First-principles data

| Compound | Symmetry | Case | Theory | Remark | Result |
|---|---|---|---|---|---|
| Al4MnTi3Y2C2 | Fmmm, No. 69 | - | r2SCAN+rVV10 | not the ground state | DOS within ~0.4 eV of EF 0.508 states/eV per atom; spin polarization ratio near the Fermi energy 20.08 %; highest spin moment of any atom 2.705 μ_B |
| AlN | - | +2.25% shear strain between [0001] and [11-20] | DFT-PBEsol | - | energy difference ΔE with respect to the unstrained lattice 1.843 meV/atom; shear stress σs 2.509 GPa |